Sr2Sc2O5 in C2/m, 5 GPa | B1WC | theoretical smallest direct gap 4.897 eV
GaAlB2N4 in R3m, 5 GPa | DD-r²SCANH | theoretical smallest direct gap 5.764 eV
Lu2Al2GaN5 in R-3m, -2.4% uniaxial strain parallel to [1-100] | PBE0 | theoretical smallest direct gap 3.710 eV
ScSb3Se4Te2 in Cm | r²SCAN+D3(BJ) | theoretical smallest direct gap 0.818 eV
SnSiGe2 in R3m, 2 GPa | HSE06 | theoretical smallest direct gap 0.377 eV
Rb4CdP2 in R-3m | TASK | theoretical smallest direct gap 2.689 eV
SrO3 in Aea2 | vdW-DF3-opt2 | theoretical smallest direct gap 2.170 eV
Y4C3 in I-43d | HSE06 | theoretical smallest direct gap 1.156 eV